r2SCAN gives SrCaMnBiO6 in Cm a mean distance from Ca to its 5 nearest neighbours of 2.432 Å and a mean distance from Sr to its 5 nearest neighbours of 2.559 Å.